* Σ59 (553)[1-10] symmetric tilt grain boundary in CsCl-type RhAl: PBEsol (remark: not checked against measurements) specific grain boundary energy 1.574 J/m2
* Σ65 (740)[001] symmetric tilt grain boundary in fcc Rh: RPBE (remark: the same calculation in r2SCAN missed its lab check) specific grain boundary energy 1.434 J/m2
* the Σ5 (310)[001] symmetric tilt grain boundary in fluorite CoSi2: PBEsol (remark: not checked against measurements; may include another fault beside the boundary; a lower structure may exist) specific grain boundary energy 1.173 J/m2
* twin boundary parallel to (112) in β-phase Ga$_2$O$_3$: r²SCAN (remark: not checked against measurements) specific grain boundary energy 1.404 J/m2, excess volume per unit area 0.45 angstrom
* Σ7 (21-30)[0001] symmetric tilt grain boundary in hcp Ru: RPBE (remark: the same calculation in r2SCAN missed its lab check) specific grain boundary energy 1.676 J/m2
* diamond-cubic Ge Σ3 (55-1)/(117)[1-10] ATGB: r²SCAN (remark: not checked against measurements; may depend on the cell's size) specific grain boundary energy 0.462 J/m2, excess volume per unit area 0.10 angstrom
* Σ59 (7-13)[11-2] symmetric tilt grain boundary in fluorite NiSi2: r²SCAN (remark: not checked against measurements) interfacial energy of the grain boundary 1.081 J/m2, excess volume per unit area 0.38 angstrom
* the (-101) twin boundary in monoclinic ZrO2: PBEsol (remark: not checked against measurements) specific grain boundary energy 0.642 J/m2
* Σ55 (756)[11-2] symmetric tilt grain boundary in fcc Ir: r²SCAN (remark: this method missed its lab check) specific grain boundary energy 1.562 J/m2, excess volume per unit area 0.26 angstrom
* asymmetric 45.0° tilt grain boundary about [110], (-2 2 7)/(-5 5 3) in bcc Mo: RPBE (remark: not checked against measurements) interfacial energy of the grain boundary 2.01 J/m2
* the Σ53 (6-41)[11-2] symmetric tilt grain boundary in fcc Cu: r²SCAN (remark: this method missed its lab check; may depend on the cell's size) interfacial energy of the grain boundary 0.781 J/m2, excess volume per unit area 0.27 angstrom
* (120) twin in C54-type TiSi$_2$, cell setting with a < b < c: PBEsol (remark: not checked against measurements; a lower structure may exist) specific grain boundary energy 1.310 J/m2